First-principles data

Within DFT-PBEsol, KIBr (C2/m) is found to have an enthalpy of formation of -1.27 eV per atom.

Within r2SCAN+rVV10, Au substituting for Fe in Cs4FeO3 (P-1) (1 in 4) (remark: doubtful: it includes the strain energy of another functional's geometry) is found to have a substitution energy E_sub of 2.26 eV.